Simulation summary

compound	system	method	remark	quadrupole coupling C_Q of ¹⁷O [MHz]
amorphous InGaZnO4 of low density (4.75 g/cm³)	O atom (bonded to 2 In and 1 Zn; 3.36 Å from the defect) at an O vacancy (charge 0; the missing O was bonded to 2 In and 1 Ga; nearest metals In at 1.7 Å, Ga at 1.7 Å, In at 1.8 Å, Zn at 3.4 Å and In at 3.8 Å)	LAK on r2SCAN geometries	such values missed their lab check; a learned potential made the glass	2.94